r²SCAN+rVV10 gives the (110) surface of FeRh2Ti3 (P4/mmm, tetragonal) (film 6.2 angstroms in thickness) (remark: doubtful) a DOS near EF (about ±0.2 eV) of 0.816 states/eV per atom.

AM05 gives the (010) surface of AuBa2Cu (Amm2, orthorhombic) (film 4.5 angstroms in thickness) (remark: doubtful) a DOS near EF (about ±0.2 eV) of 0.612 states/eV per atom.

DFT (PBEsol) gives the (100) surface of PtTe5 (Cmmm, orthorhombic) (film 6.2 angstroms in thickness) a DOS near EF (about ±0.2 eV) of 0.490 states/eV per atom.

HSE06 hybrid DFT gives a (010) film of La3Pd3Ge (about 9 Å thick (on the ordered crystal's own axes), with Lu for the outermost La) a DOS near EF (about ±0.2 eV) of 0.518 states/eV per atom.